## Ta4SiCN2 in Pmm2
DFT-PBEsol results
calculated E_gap: 0.0 eV

## cubic ZrCoNiZn in F4̄3m
PET-OMat-S (machine-learned potential) results
ΔH_f: -0.3 eV atom⁻¹